Calculated properties

We ran HSE06 on an In atom occupying a Sn lattice site (site 2 of 6) in Sn3GeSi2 in Cm, no. 8 (1 of 18 replaced) (remark: doubtful) and found that its substitution energy is 0.5 eV.
When BaCrO4 in I41/amd is calculated with AM05, the effective mass of electrons is 1.48 m_e.
When a 2D sheet of AlInS3 in C2/m, no. 12 (layer count 1) is calculated with HSE06+D3, the nearest-neighbor distance averaged over all atoms is 2.310 angstrom, the vertical distance between the top and bottom atoms is 7.924 angstrom, the unit-cell edge length a is 3.674 angstrom and the b is 12.81 angstrom.
When Gd2Si2O7 in C2/m is calculated with r²SCAN, the computed widest gap in the density of states around EF is 4.935 eV and the computed highest occupied to lowest unoccupied eigenvalue gap is 4.935 eV.
When tellurium in Pm-3m, no. 221 is calculated with HSE06, the computed electronic band gap is 0.0 eV. When Te (P3121) is measured, the band gap is 0.32 eV (300 K, direct).
We ran HSE06+D3(BJ) on a 2D sheet of MoWS3Se in Cm, no. 8 (2 monolayers) (remark: doubtful) and found that its ionisation energy is 6.1 eV.
We ran HSE06 on a neutral Al antisite on the Rh site in AlCuPdRh in F-43m, no. 216 (32-atom simulation cell, with respect to the elemental phases) (remark: doubtful: it includes the strain energy of another functional's geometry) and found that its energy of formation is 1.2 eV.
When a Ta atom occupying a Sr lattice site in strontium aluminum niobate in Fm-3m, no. 225 (1 of 8 replaced) is calculated with HSE06, the unit-cell edge length a is 7.778 angstrom and the relative change in volume per atom is 0.302 %.
We ran PBEsol on a neutral In-on-Nb antisite (site 2 of 4) in Nb15In in Pm-3m (32-atom cell) and found that its N(E) within ~0.4 eV of EF is 1.011 states/eV per atom.
We ran MACE-MPA-0 (machine-learned potential) on Sn6AsTe3S2(010) surface in C2/m, no. 12 (12.7 Å thick) and found that its E_surf is 0.2 J/m^2.
We ran MACE-MPA-0 (machine-learned potential) on As substituting for Ge (7-fold site) in Pt3Ge2 in Cmcm (1 in 12) and found that its substitution energy is 0.6 eV.
We ran r²SCAN on IrBaAs2(001) surface in Cmcm, no. 63 (4.5 Å thick) and found that its nearest-neighbor distance averaged over all atoms is 2.668 angstrom, its geometric slab thickness excluding atomic radii is 2.833 angstrom and its minimum distance between any two atoms is 2.366 angstrom.